P63mc phase of AlN incorporating 3.0×10²¹ Te atoms per cm³ in place of 6.25% of its N atoms, periodic neutral impurities, r2SCAN lattice of the undoped host, spin-orbit coupling neglected / r2SCAN meta-GGA (remark: not checked against measurements; the structure may be peculiar to so small a cell) / computed average energy of the next-to-lowest minority-spin dopant-induced band in the gap, from the valence band edge: 0.84 eV / computed second-lowest minority-spin in-gap impurity band bottom relative to the VBM: 0.14 eV / computed E<sub>max</sub> of the second-lowest minority-spin gap-state band above the VB edge: 1.37 eV / occupation of the second-lowest minority-spin in-gap impurity band: 100 % / Te site projection of the second-lowest impurity band in the minority-spin gap: 47 % / fraction of the second-lowest minority-spin in-gap impurity band localized on the neighbors of Te: 11 %